{"compound": "trigonal Te", "space_group": "#152", "system": "-1% biaxial strain in the (0001) plane", "method": "GGA-PBE", "E_strained − E_unstrained [meV per atom]": 0.596, "mean in-plane stress σ∥ (positive = tensile) [GPa]": -0.255}
{"compound": "B2 MnPd", "space_group": "Pm-3m", "system": "+1.5% biaxial strain in the (001) plane, other dimensions held", "method": "SevenNet-l3i5 (machine-learned potential)", "E_strained − E_unstrained [meV per atom]": 5.344, "mean in-plane stress σ∥ (positive = tensile) [GPa]": 3.588}
{"compound": "trigonal La2YLuO6", "space_group": "#156", "system": "+1% uniaxial strain along [0001], other dimensions held", "method": "MACE-MPA-0 (machine-learned potential)", "E_strained − E_unstrained [meV per atom]": 0.662, "applied uniaxial stress (σ > 0 for tension) [GPa]": 1.409}
{"compound": "RbNa5S6", "space_group": "Amm2", "system": "-1.5% biaxial strain in the (010) plane", "method": "PET-OMat-S+D3(BJ) (machine-learned potential)", "E_strained − E_unstrained [meV per atom]": 1.422, "mean in-plane stress σ∥ (positive = tensile) [GPa]": -0.666}
{"compound": "C", "system": "sheet, +3% uniaxial strain along a shortest lattice vector", "method": "r²SCAN", "E_strained − E_unstrained [meV per atom]": 24.33, "uniaxial stress as force per unit width (positive for tension) [N/m]": 9.985}
{"compound": "tetragonal FeCo3", "space_group": "#123", "system": "-1% biaxial strain in the (100) plane", "method": "MEAM (force field)", "E_strained − E_unstrained [meV per atom]": 4.066, "mean in-plane stress σ∥ (positive = tensile) [GPa]": -5.565}
{"compound": "tetragonal CoNi2Al3", "space_group": "#123", "system": "+1% biaxial strain in the (001) plane", "method": "CHGNet 0.3.0 (machine-learned potential)", "E_strained − E_unstrained [meV per atom]": 0.946, "mean in-plane stress σ∥ (positive = tensile) [GPa]": 1.201}
{"compound": "t-ZrO2", "system": "+2% biaxial strain in the (001) plane", "method": "MACE-MPA-0 (machine-learned potential)", "E_strained − E_unstrained [meV per atom]": 14.34, "mean in-plane stress σ∥ (positive = tensile) [GPa]": 9.553}
{"compound": "monoclinic PtNiGeSi", "space_group": "#11", "system": "+3% uniaxial strain along [100]", "method": "MACE-MPA-0 (machine-learned potential)", "E_strained − E_unstrained [meV per atom]": 5.113, "applied uniaxial stress (σ > 0 for tension) [GPa]": 3.633}
{"compound": "tetragonal Ti2AgCu", "space_group": "#99", "system": "+2.25% shear strain between [001] and [100]", "method": "PET-OMat-S (machine-learned potential)", "E_strained − E_unstrained [meV per atom]": 2.054, "shear stress σs [GPa]": 1.863}
{"compound": "hexagonal CdTe", "system": "+1% biaxial strain in the (0001) plane", "method": "revPBE", "E_strained − E_unstrained [meV per atom]": 1.330, "mean in-plane stress σ∥ (positive = tensile) [GPa]": 0.528}
{"compound": "trigonal GaAlSb2", "space_group": "#156", "system": "-1.5% biaxial strain in the (10-10) plane", "method": "PET-OMAD-S (machine-learned potential)", "E_strained − E_unstrained [meV per atom]": 4.040, "mean in-plane stress σ∥ (positive = tensile) [GPa]": -1.513}
{"compound": "trigonal CoNi2Si6", "space_group": "#164", "system": "-1.5% biaxial strain in the (0001) plane", "method": "GFN1-xTB (tight binding)", "E_strained − E_unstrained [meV per atom]": 4.063, "mean in-plane stress σ∥ (positive = tensile) [GPa]": -2.832}
{"compound": "orthorhombic Sn2GeSiO8", "space_group": "#44", "system": "-3.6% biaxial strain in the (001) plane, other dimensions held", "method": "rigid-ion Morse (force field)", "E_strained − E_unstrained [meV per atom]": 50.28, "mean in-plane stress σ∥ (positive = tensile) [GPa]": -23.67}
{"compound": "orthorhombic Ta3NbS8", "space_group": "#25", "system": "+0.5% biaxial strain in the (010) plane", "method": "PBE+D3(BJ)", "E_strained − E_unstrained [meV per atom]": 0.554, "mean in-plane stress σ∥ (positive = tensile) [GPa]": 1.247}
{"compound": "triclinic Li2NiW2O8", "space_group": "#2", "system": "-1% biaxial strain in the (010) plane", "method": "PET-OMat-S (machine-learned potential)", "E_strained − E_unstrained [meV per atom]": 1.487, "mean in-plane stress σ∥ (positive = tensile) [GPa]": -2.222}
{"compound": "trigonal HfTiSi2C4", "space_group": "#156", "system": "+3% biaxial strain in the (0001) plane", "method": "PET-OMAD-S (machine-learned potential)", "E_strained − E_unstrained [meV per atom]": 22.52, "mean in-plane stress σ∥ (positive = tensile) [GPa]": 9.338}
{"compound": "PbTl2GeTe2", "system": "ultrathin sheet, +2.4% uniaxial strain along a shortest lattice vector", "method": "GGA-PBEsol", "E_strained − E_unstrained [meV per atom]": 2.472, "uniaxial stress as force per unit width (positive for tension) [N/m]": 1.248}
{"compound": "orthorhombic NaLiFe2F6", "space_group": "#38", "system": "-1% uniaxial strain along [100]", "method": "SevenNet-l3i5 (machine-learned potential)", "remark": "doubtful: it relaxed to a cell whose proportions differ from the given one's by over 8%", "E_strained − E_unstrained [meV per atom]": 0.273, "applied uniaxial stress (σ > 0 for tension) [GPa]": -0.740}
{"compound": "SiC", "space_group": "P63mc", "system": "-1% biaxial strain in the (0001) plane", "method": "PET-OMat-S (machine-learned potential)", "E_strained − E_unstrained [meV per atom]": 3.868, "mean in-plane stress σ∥ (positive = tensile) [GPa]": -6.035}
{"compound": "MgCdF4", "space_group": "Cmmm", "system": "+1.5% biaxial strain in the (010) plane", "method": "DFT-LDA", "E_strained − E_unstrained [meV per atom]": 4.617, "mean in-plane stress σ∥ (positive = tensile) [GPa]": 3.759}
{"compound": "triclinic SnGeSi2O8", "space_group": "#1", "system": "-1.5% biaxial strain in the (001) plane", "method": "PET-OMat-S (machine-learned potential)", "E_strained − E_unstrained [meV per atom]": 1.429, "mean in-plane stress σ∥ (positive = tensile) [GPa]": -0.889}
{"compound": "GaAlN2", "space_group": "P3m1", "system": "+0.75% biaxial strain in the (0001) plane", "method": "GGA-PBE", "E_strained − E_unstrained [meV per atom]": 1.584, "mean in-plane stress σ∥ (positive = tensile) [GPa]": 3.118}
{"compound": "AgBiCl4", "system": "ultrathin sheet, +1% uniaxial strain along a shortest lattice vector", "method": "GGA-PBEsol", "E_strained − E_unstrained [meV per atom]": 0.291, "uniaxial stress as force per unit width (positive for tension) [N/m]": 0.241}